Calculated properties

At the rVV10 level, a Si-on-Sn substitution (Si_Sn) in ordered Sn0.5Ge0.5SSe [P2_1/m, monoclinic] (substituted fraction x = 1/4) shows an energy of substitution of 0.17 eV. According to hybrid DFT (HSE06), a Ni-on-Pd substitution (Ni_Pd) in Pd-Al compound PdAl [P2_13, cubic] (substituted fraction x = 1/16) has an energy of substitution of 0.96 eV. According to r²SCAN+rVV10, a Co-on-Cr substitution (Co_Cr) in sodium chromium selenide (NaCrSe2) [P-3m1, trigonal] (substituted fraction x = 1/9) has an energy of substitution of 1.81 eV. According to BEEF-vdW, an Ag-on-In substitution (Ag_In) in Hf-Ru-In compound Hf6RuIn2 [P-62m, hexagonal] (substituted fraction x = 1/6) has an energy of substitution of 0.92 eV. At the r²SCAN+rVV10 level, an Ag-on-Bi substitution (Ag_Bi) in Zr-Rh-Bi compound Zr6RhBi2 [P-62m, hexagonal] (substituted fraction x = 1/6) shows an energy of substitution of 1.85 eV. At the DFT (PBEsol) level, Si substituting for Ge in Ca2Cu3Ge [P63/mmc] (1 in 6) shows an energy of substitution of 0.05 eV. At the r²SCAN+SOC level, a Pb-on-Al substitution (Pb_Al) (12-fold site) in Ca-Rh-Al compound CaRhAl5 [P4/mmm, tetragonal] (substituted fraction x = 1/20) (remark: doubtful: it includes the strain energy of another functional's geometry) shows an energy of substitution of 0.02 eV. At the MACE-MPA-0 (machine-learned potential) level, B substituting for Cu in 2H delafossite CuAlO2 (1 in 8) shows an energy of substitution of 2.09 eV. According to DFT (r2SCAN), a Sr-on-La substitution (Sr_La) in cesium lanthanum iodide (Cs3LaI6) [P4_2/m, tetragonal] (substituted fraction x = 1/4) has an energy of substitution of 2.33 eV. At the DFT (r2SCAN) level, a Sb-on-Mg substitution (Sb_Mg) (next to 3 Se and 1 Te) in Mg2Cd4Se3Te3 [Cm, monoclinic] (substituted fraction x = 1/6) shows an energy of substitution of 3.72 eV. At the DFT (r2SCAN) level, a C-on-N substitution (C_N) (next to 4 Ga) in ordered Ga0.8Al0.2N [Imm2, orthorhombic] (substituted fraction x = 1/25) shows an energy of substitution of 3.79 eV. According to PET-OMat-S (machine-learned potential), Ru substituting for Rh in RhBO3 [R-3c] (1 in 8) has an energy of substitution of 0.04 eV. According to DFT (r2SCAN), a Cr-on-Sn substitution (Cr_Sn) in ilmenite-type ZnSnO3 (substituted fraction x = 1/8) has an energy of substitution of -0.55 eV. According to hybrid DFT (HSE06), a Si-on-Al substitution (Si_Al) in Y-Rh-In-Al compound Y3RhIn2Al3 [P31m, trigonal] (substituted fraction x = 1/9) has an energy of substitution of 0.22 eV. According to DFT (r2SCAN), an In-on-Bi substitution (In_Bi) (7-fold site) in triclinic BiNbO4 (substituted fraction x = 1/4) has an energy of substitution of -0.76 eV. At the mBEEF level, As substituting for O in IrO2 [P42/mnm] (1 in 16) (remark: doubtful: it includes the strain energy of another functional's geometry) shows an energy of substitution of 3.92 eV. At the PET-OMat-S (machine-learned potential) level, Ge substituting for Sb (site 1 of 2) in SnSb4Te7 [P-3m1] (1 in 12) (remark: doubtful: it includes the strain energy of another functional's geometry) shows an energy of substitution of 0.12 eV. According to DFT (r2SCAN), a Fe-on-Ru substitution (Fe_Ru) in Ru-Ir compound Ru3Ir [P6_3/mmc, hexagonal] (substituted fraction x = 1/18) has an energy of substitution of 0.24 eV. According to vdW-DF2, an Ag-on-Ru substitution (Ag_Ru) in hafnium ruthenium cobalt boride (HfRuCo2B) [P2/m, monoclinic] (substituted fraction x = 1/6) (remark: doubtful: it includes the strain energy of another functional's geometry) has an energy of substitution of 2.50 eV. According to hybrid DFT (HSE06), a Se-on-B substitution (Se_B) (9-fold site) in tantalum boride (Ta3B4) [Immm, orthorhombic] (substituted fraction x = 1/20) (remark: doubtful: it includes the strain energy of another functional's geometry) has an energy of substitution of 6.42 eV. According to DFT (r2SCAN), an Ag-on-Au substitution (Ag_Au) in nickel gold selenide (Ni2AuSe3) [P-3m1, trigonal] (substituted fraction x = 1/6) has an energy of substitution of -0.21 eV. At the DFT (PBEsol) level, Mo substituting for Ti in Ti2TaMn [P4/mmm] (1 in 16) shows an energy of substitution of 0.08 eV. At the DFT (PBEsol) level, a Ti-on-Zr substitution (Ti_Zr) (site 1 of 2) in zirconium tantalum carbide (Zr3Ta4C7) [C2/m, monoclinic] (substituted fraction x = 1/9) shows an energy of substitution of 0.28 eV. At the hybrid DFT (HSE06) level, Au substituting for Hf in Hf2S [P63/mmc] (1 in 16) shows an energy of substitution of 1.22 eV. At the r²SCAN+rVV10 level, a Cu-on-Fe substitution (Cu_Fe) in Ba-Fe-Al compound BaFeAl3 [Pm-3m, cubic] (substituted fraction x = 1/7) (remark: doubtful: it includes the strain energy of another functional's geometry) shows an energy of substitution of 0.92 eV. At the vdW-DF-C09 level, Zn substituting for Cd (site 2 of 3) in ScCd3InO6 [R3m] (1 in 12) (remark: doubtful: it includes the strain energy of another functional's geometry) shows an energy of substitution of -0.94 eV. According to DFT (r2SCAN), a Sr-on-Sc substitution (Sr_Sc) in hexagonal delafossite ScCuO2 (substituted fraction x = 1/8) has an energy of substitution of 4.21 eV. At the DFT (PBEsol) level, Al substituting for Ga (next to 4 As) in In2GaAs2Sb [Pmm2] (1 in 4) shows an energy of substitution of -0.27 eV. According to DFT (r2SCAN), a Te-on-S substitution (Te_S) (next to 2 S) in potassium thallium sulfide (KTlS3) [Cc, monoclinic] (substituted fraction x = 1/18) has an energy of substitution of 0.01 eV. According to hybrid DFT (HSE06), a Co-on-Ag substitution (Co_Ag) (site 2 of 2) in Ag3PS4 [Pmn2_1, orthorhombic] (substituted fraction x = 1/12) has an energy of substitution of -0.34 eV. At the DFT (PBEsol) level, a Zn-on-In substitution (Zn_In) (9-fold site) in lanthanum indium oxide (La5In3O) [Fmmm, orthorhombic] (substituted fraction x = 1/12) shows an energy of substitution of 0.72 eV. At the DFT (PBEsol) level, a Hg-on-Cu substitution (Hg_Cu) in calcium copper oxide (CaCu2O4) [Pmna, orthorhombic] (substituted fraction x = 1/8) (remark: doubtful: two programs disagree under PBEsol) shows an energy of substitution of 1.78 eV.